Computed values

DFT-r2SCAN gives tetragonal CsNa₂VO₄ (I-42m) a calculated min. direct gap of 4.157 eV.
rev-vdW-DF2 predicts that tetragonal ordered Mg₀.₅Cd₀.₂₅Zn₀.₂₅Se (I-42m) has a calculated min. direct gap of 1.532 eV.
evGW@r2SCAN predicts that monoclinic InSb₃S₂Te₄ (Pm) ((001) biaxial strain, ε = +2%) has a calculated min. direct gap of 1.001 eV.
HSE06+D3(BJ) predicts that monoclinic C₂H₁₂Ga₂N₂ (P2₁/c) has a calculated min. direct gap of 6.096 eV.